- Fe-Ni compound FeNi₅ (P4/mmm), (101) face, 11.9 Å thick film: HSE06 work function 4.14 eV
- Y-Ga-Al compound Y₂Ga₃Al₃ (R-3m), (0001) face, 9.3 Å thick film: PBEsol work function 3.76 eV
- CoPdNi4 (P3m1), (11-20) surface, 3.8 Å film: r²SCAN work function 4.39 eV
- strontium nickel phosphide SrNi₄P₂ (P4₂/mnm), (001) face, 5.2 Å thick film: PBEsol work function 3.47 eV